crystal  space group  system  method  result
trigonal Ba₈LaO₂₇Ta₆Zn₃  No. 162  -  DFT (r2SCAN)  bulk modulus 156 GPa
monoclinic PtS₄Ti  No. 10  -  r²SCAN+rVV10  formation energy -0.91 eV/atom
C14 zirconium dialuminide  No. 194  -  DFT (r2SCAN)  magnetic moment 0.00 μB/atom
rhombohedral AsSn₂  No. 166  -  rev-vdW-DF2  volume 26.3 Å³/atom
monoclinic BeRb₂Se₂SiTe₂  No. 15  -  hybrid DFT (HSE06)  calculated band gap 2.67 eV
tetragonal Cu₇IrPd₁₂Pt₁₂  No. 123  -  DFT (r2SCAN)  formation energy -0.08 eV/atom
rhombohedral BiSi₃Th₄  No. 166  -  r²SCAN+rVV10  magnetic moment 0.00 μB/atom
orthorhombic CsHg₂  No. 74  -  r²SCAN+rVV10  formation energy -0.28 eV/atom
cubic Cs₅Na₂₄  No. 217  -  DFT (r2SCAN)  bulk modulus 5 GPa
trigonal ClLaN₂Sr₂  No. 164  -  hybrid DFT (HSE06)  calculated least direct gap 2.02 eV
orthorhombic CaIn₂Pt (130)  No. 63  -  DFT (r2SCAN)  work function 3.76 eV
hexagonal NaSe₂Ta  No. 194  -  G0W0 with spin-orbit coupling  calculated band gap 1.03 eV
orthorhombic CoNi₂Sc₂Si (101)  No. 38  -  RPBE  adsorption energy of whole N2 in RPBE -0.66 eV
Ti4Tc4Si7  I4/mmm  (101) surface  DFT (r2SCAN)  surface energy 1.94 J/m2
cubic MgPd₂Ti (221)  No. 225  -  DFT (r2SCAN)  work function 3.99 eV
cubic As₄Mn₅  No. 215  -  DFT (r2SCAN)  density 5.93 g/cm³; energy above competing phases 108 meV/atom; cohesive energy 3.40 eV/atom; states at Fermi level 0.31 per eV per atom